DFT results

cubic Y2O3 (Ia-3), Al on Y's site next to N on O's site, charge +4, C1 symmetry / r2SCAN / ⟨d(N–O)⟩ over 2 O neighbors of the defect N: 1.352 Å / ⟨d(Al–O)⟩ over 3 O neighbors of the defect Al: 1.747 Å / total spin moment m_spin: 1 Bohr magnetons
HZO (No. 7), nearest-neighbor N(O)–Al(Hf) pair, polar o-phase, alternating Hf/Zr (001) layers, q = +3, 3-coordinate O site, defect point group C1 / HSE06 at r²SCAN's lattice / ⟨d(N–O)⟩ over 2 O neighbors of the defect N: 1.328 Å / ⟨d(Al–O)⟩ over 3 O neighbors of the defect Al: 1.825 Å
monoclinic zirconia (No. 14), nearest-neighbor Ti(Zr)–N(O) pair, C1-symmetric defect at the 3-fold O site, q = +3 / PBEsol at r²SCAN's lattice / ⟨d(N–O)⟩ over 2 O neighbors of the defect N: 1.435 Å